First-principles data

Crystal & Space group & Functional & Calculated band gap in the presence of spin-orbit coupling [eV] & experiment \\
\hline
La2O9Ti3 & C2/m, #12 & HSE06 & 3.56 & - \\
La3SnTe2 & C2/c, #15 & HSE06 & 0.00 & - \\
La4Ir2Pd & C2/m & r2SCAN & 0.00 & - \\
Cu12Au3Ga & P4/mmm & r2SCAN & 0.00 & - \\
Ag5AuTe4 & C2/m, #12 & HSE06 & 0.00 & - \\
Ag3Se8Sn3 & R-3m, #166 & r2SCAN+rVV10 & 0.00 & - \\
IrPSn & P2_1/c, #14 & HSE06 & 0.00 & - \\
CoPTeZr2 & P6_3/mmc, #194 & r2SCAN & 0.00 & - \\
MnAg2Au9 & P4/mmm & r2SCAN & 0.00 & - \\
Cs2LiTlBi2 & Ibam & r2SCAN+rVV10 & 0.00 & - \\
AgLa2Pt & P2_1/m, #11 & r2SCAN & 0.00 & - \\
AuIn3Sn2S8 & R3m & r2SCAN & 0.00 & - \\
AsBiSb2Y4 & P2/m, #10 & HSE06 & 0.00 & - \\
Ag3F8Np & I4/mmm, #139 & r2SCAN & 0.00 & - \\
Ag4HgCl7 & P-1 & r2SCAN+rVV10 & 0.00 & - \\
CaGaTeO5 & C2/c & HSE06 & 0.00 & - \\
B2Ca2Pd6PtSr & R-3m, #166 & r2SCAN & 0.00 & - \\
HfRh2Zn & Fm-3m & r2SCAN & 0.00 & - \\
Hf2NZn & R-3m, #166 & r2SCAN & 0.00 & - \\
Ir4Y3Zr & P4/mmm, #123 & r2SCAN & 0.00 & - \\
CuFeIn2Ir2Ti2 & P-4m2, #115 & r2SCAN & 0.00 & - \\
plattnerite (lead(IV) oxide) & - & HSE06 & 0.00 & optical gap = 1.7 eV (β) \\
NiPdTe3 & Pm & HSE06 & 0.00 & - \\
ordered CaHf0.5Ti0.5As2 & P2/m, #10 & r2SCAN & 0.00 & - \\